Task: estimate the DFT (LDA) result for a neutral Al vacancy (14-fold site) in Al8CaMn4 [Immm] (supercell size: 26 atoms).
Answer: density of states within about 0.4 eV of the Fermi energy 0.871 states/eV per atom, total magnetization of the cell 0.008 Bohr magnetons and max. atomic spin moment ms 0.021 Bohr magnetons

Task: estimate the hybrid DFT (HSE06) result for a neutral B-on-P antisite (site 1 of 6) in AlB7P6As2 [P3m1] (48-atom cell).
Answer: density of states within about 0.4 eV of the Fermi energy 0.046 states/eV per atom

Task: estimate the r2SCAN+D3(BJ) result for substitutional Br on the Se site (site 4 of 4) in Se8TaW3 [Imm2] (1 out of 16).
Answer: density of states within about 0.4 eV of the Fermi energy 0.184 states/eV per atom

Task: estimate the DFT (r2SCAN) result for substitutional Zr on the Hf site in Al3HfPd4 [R-3m] (1 out of 4).
Answer: density of states within about 0.4 eV of the Fermi energy 0.446 states/eV per atom

Q: What does HSE12s give for a neutral Nb vacancy in NbPd4 [I4/m] (40-atom cell)?
A: The density of states within about 0.4 eV of the Fermi energy is 0.533 states/eV per atom.

Task: estimate the hybrid DFT (HSE06) result for Ni substituting for Pt in BaMgPt2In [I-4m2] (10% Ni).
Answer: density of states within about 0.4 eV of the Fermi energy 0.416 states/eV per atom

Task: estimate the HISS result for L12 Co3V.
Answer: density of states within about 0.4 eV of the Fermi energy 0.321 states/eV per atom

Task: estimate the DFT (r2SCAN) result for neutral H in an interstitial position in SiTaV [P-62m] (supercell size: 27 atoms).
Answer: density of states within about 0.4 eV of the Fermi energy 0.464 states/eV per atom, spin polarization near the Fermi level -38.15 %, total magnetization of the cell 10.54 Bohr magnetons and max. atomic spin moment ms 1.218 Bohr magnetons

Q: What does AM05 give for AlPd2Y [P6_3/mmc]?
A: The density of states within about 0.4 eV of the Fermi energy is 0.550 states/eV per atom.

Task: estimate the DFT-PBEsol result for Al5RhZr [P4/mmm].
Answer: density of states within about 0.4 eV of the Fermi energy 0.328 states/eV per atom, Voigt–Reuss–Hill shear modulus 76.06 GPa, Hill-averaged Young's modulus 188.7 GPa, single-crystal elastic constant C11 234.4 GPa, single-crystal elastic constant C12 46.67 GPa and single-crystal elastic constant C13 72.48 GPa

Q: What does HISS give for a neutral Rh-on-Au antisite (next to 2 Au and 6 Bi) in RhAu2Bi4 [C2/m] (28-atom cell)?
A: The density of states within about 0.4 eV of the Fermi energy is 0.375 states/eV per atom.

Task: estimate the TM result for Al2PZr6 [P-62m].
Answer: density of states within about 0.4 eV of the Fermi energy 0.998 states/eV per atom

Task: estimate the v2-sregTM result for substitutional Cu on the Pd site (4-fold site) in Pd2Si [P31m] (1 out of 18).
Answer: density of states within about 0.4 eV of the Fermi energy 0.186 states/eV per atom

Task: estimate the HSE03 result for neutral O in an interstitial position in Ag9SrZn3 [C2/m] (supercell size: 26 atoms).
Answer: density of states within about 0.4 eV of the Fermi energy 0.279 states/eV per atom

Task: estimate the HISS result for a neutral Ti vacancy (site 1 of 2) in Ti6C5F [C2/m] (36-atom cell).
Answer: density of states within about 0.4 eV of the Fermi energy 0.195 states/eV per atom

Q: What does r2SCAN+SOC give for substitutional Ag on the Ni site in Al2NiSr [R3m] (with 25% silver)?
A: The density of states within about 0.4 eV of the Fermi energy is 0.528 states/eV per atom.